Computed values

## 6R-TaS₂, Sb replacing S (site 1 of 4), on 1 of 16 sublattice sites
r²SCAN+D3(BJ) results
remark: doubtful: the cells may differ in a second way, such as a distortion that only some of them made, so their differences needn't come from the stated change
density of states within about 0.4 eV of the Fermi energy: 0.490 states/eV per atom

## AgAu₆Mg in P-6m2, Cd replacing Au (site 2 of 2), on 1 of 18 sublattice sites
optB86b-vdW results
remark: doubtful
density of states within about 0.4 eV of the Fermi energy: 0.325 states/eV per atom

## LaIr2B2C in I4/mmm, (100) surface, 9.6 Å film
rev-vdW-DF2 results
WF: 4.38 eV

## Ca₂BN₂F(001) in Pnma, t_film = 14.9 Å
PET-MAD-S 1.6 (machine-learned potential) results
E_surf: 0.92 J/m²

## Zn₄Mg₈Sr in I4/mmm, neutral interstitial N atom, calculated in a cell of 52 atoms
vdW-DF-cx results
density of states within about 0.4 eV of the Fermi energy: 0.386 states/eV per atom

## Sn₄SSe₇ in Cm
PET-OMat-S+D3(BJ) (machine-learned potential) results
remark: without LO-TO splitting
highest Γ-point phonon frequency: 277 cm⁻¹

## ZrLa₂CaO₆ in R-3
hybrid DFT (HSE06) results
lattice parameter a: 5.977 Å
unit-cell parameter c: 14.45 Å
ρ: 5.628 g/cc
average nearest-neighbour interatomic distance: 2.168 Å
shortest interatomic distance: 2.095 Å

## Rh₃ZrY₂(10-10) in P-3m1, t_film = 8.2 Å
DFT (r2SCAN) results
E_surf: 1.40 J/m²

## Co₁₂Hf₂P₇ in P-6, neutral vacancy on the P sublattice (site 1 of 3), relative to the pure elements, supercell of 42 atoms
DFT (r2SCAN) results
ΔEf: 2.78 eV

## Al₃Cu₂Ni(101) in P4/mmm, t_film = 11.2 Å
DFT (PBEsol) results
WF: 4.31 eV

## Ga₄Pd₄Y₃ in C2/m
HISS results
density of states within about 0.4 eV of the Fermi energy: 0.411 states/eV per atom

## SnTi₄PN₂ in P-6m2, Nb replacing Ti (site 2 of 2), on 1 of 16 sublattice sites
vdW-DF3-opt1 results
density of states within about 0.4 eV of the Fermi energy: 0.530 states/eV per atom